Computed values

| crystal | symmetry | system | method | remark | result |
|---|---|---|---|---|---|
| rhombohedral KNbO3 | R3m | Si substituting for O, 1 in 21 | PBEsol | - | net spin magnetic moment per cell 2 μB; largest on-site spin moment 0.656 μB |
| HgIn2S4 | I41/amd | neutral In-site vacancy, 28-atom cell | PBEsol+D3(BJ) | doubtful: the moment doesn't fit the electron count, so bands are partly filled on this k-mesh | net spin magnetic moment per cell 1.3 μB; largest on-site spin moment 0.138 μB |
| K2ScInO4 | P2/m | P substituting for O (next to 2 In and 1 Sc), 1 in 16 | r2SCAN | - | net spin magnetic moment per cell 1 μB; largest on-site spin moment 0.495 μB |
| CoITe | - | neutral Co-site vacancy in a sheet, 36-atom cell | PBEsol | - | net spin magnetic moment per cell 0.996 μB; largest on-site spin moment 0.151 μB |
| O9Sc4Y2 | Cm | substitutional Ti on the Sc site (site 3 of 4), 1 in 8 | r2SCAN+rVV10 | - | net spin magnetic moment per cell 1 μB; largest on-site spin moment 0.673 μB |
| tetragonal perovskite HfO3Sr | - | substitutional Na on the Hf site, 1 in 6 | r2SCAN | doubtful: the moment doesn't fit the electron count, so bands are partly filled on this k-mesh | net spin magnetic moment per cell 0.875 μB; largest on-site spin moment 0.176 μB |
| orthorhombic AlO3Y | - | substitutional Ge on the Al site, 1 in 8 | PBEsol+SOC | - | net spin magnetic moment per cell 1 μB; largest on-site spin moment 0.358 μB; maximum magnitude of the site-projected orbital moment 0.000 μB |
| Al2Cu9Sr3 | C2/m | substitutional Fe on the Cu site (4-fold site), 1 in 18 | HSE06 | doubtful | net spin magnetic moment per cell 2.62 μB |
| Al2GaInN4 | I-42m | substitutional Mg on the Al site, 1 in 8 | AM05 | doubtful | net spin magnetic moment per cell 0.066 μB; largest on-site spin moment 0.008 μB |
| AgPbBr3 | Pm | neutral Br vacancy (site 1 of 3), 35-atom cell | LDA | - | net spin magnetic moment per cell 1 μB; largest on-site spin moment 0.448 μB |
| Al3N2O6Sc3 | C2/m | substitutional Mn on the Sc site (4-fold site), 1 in 6 | PBEsol+SOC | - | net spin magnetic moment per cell 3.999 μB; largest on-site spin moment 3.593 μB; maximum magnitude of the site-projected orbital moment 0.036 μB |
| spinel Cu2GeO4 | - | substitutional Si on the Ge site, 1 in 4 | r2SCAN | - | net spin magnetic moment per cell 0.000 μB; largest on-site spin moment 0.690 μB |